First-principles data

Q: What does HSE06 give for Ag on Si's site in 3C-SiC [F-43m] (3C polytype, charge -2, spin 1/2, about C3v symmetry, nucleus: C with 3 Si at 1.83 to 1.84 Å and 1 Ag at 2.16 Å, with the most spin)?
A: The principal ¹³C hyperfine coupling constant of smallest magnitude is 12.2 MHz, the intermediate-magnitude principal value of the ¹³C hyperfine tensor is 12.2 MHz, the largest-magnitude principal component of the carbon-13 HFC tensor is 130 MHz and the core spin-polarisation contribution to the ¹³C Fermi contact term is -45.7 MHz.